Simulation summary

TiNb3O6 [R-3] | fully quasi-harmonic phonons in HSE06 (with r²SCAN's k-mesh correction) | full-QHA orientation-averaged linear expansion coefficient α$_L$ at 300 K with the HSE06 hybrid functional 4.7 ppm/°C